Formula; Symmetry; Theory; CIE 1976 lightness; Redness (a*); CIELAB b* (+ yellow, − blue); CIELAB chroma C*
orthorhombic Ni2Ca2Si; Immm, no. 71; DFT-r2SCAN; 79; -1; 5; 5